First-principles data

Compound	Symmetry	System	Theory	Remark	Result
TaGe2	-	(0001) film, about 11 Å thick	DFT (PBEsol)	-	workfunction 4.39 eV
HfZrO4	No. 7	Y substituting for Zr, 1 in 4	DFT (r2SCAN)	doubtful: it includes the strain energy of another functional's geometry	energy of substitution 2.69 eV